Task: estimate the DFT (r2SCAN) result for TaCo [P4/nmm].
Answer: calculated electronic band gap 0.00 eV

Q: What does r2SCAN+SOC give for MoFeGaC (molybdenum iron gallium carbide) [P$\bar{3}$m1]?
A: The calculated electronic band gap is 0.00 eV.